Calculated properties

[LDA] antiperovskite Ca3NBi in Pm-3m (remark: doubtful: the gap is so narrow that the bands may be inverted): electron effective mass m* = 0.11 m₀
[PBEsol] CsRbLi4I6 in C2/m: electron effective mass m* = 0.31 m₀
[PBE+D3(BJ)] PbSiN2 in P3m1 (remark: doubtful): electron effective mass m* = 0.59 m₀
[rev-vdW-DF2] MoSSe in C2/m (remark: doubtful): electron effective mass m* = 0.55 m₀
[PBE+D3(BJ)] Hg3AsSe3SI in P63mc, 2D slab, layer count 1: electron effective mass m* = 0.40 m₀
[PBEsol] Al4PAsSb2 in Cm: electron effective mass m* = 0.13 m₀
[optB88-vdW] ordered GaTe0.5Se0.5 in R3m, 2D slab, 3L: electron effective mass m* = 0.14 m₀
[PW91] Ga2CS in R3m (remark: doubtful): electron effective mass m* = 0.32 m₀
[PBEsol] SnSi3O8 in Immm: electron effective mass m* = 0.34 m₀
[PW91] Sc2PdPtSb2 in P-4m2 (remark: doubtful: the gap is so narrow that the bands may be inverted): electron effective mass m* = 0.85 m₀
[PBE] KY2AgO4 in C2/m: electron effective mass m* = 0.45 m₀
[LDA] In3Al2As5 in Imm2 (remark: doubtful: the gap is so narrow that the bands may be inverted): electron effective mass m* = 0.03 m₀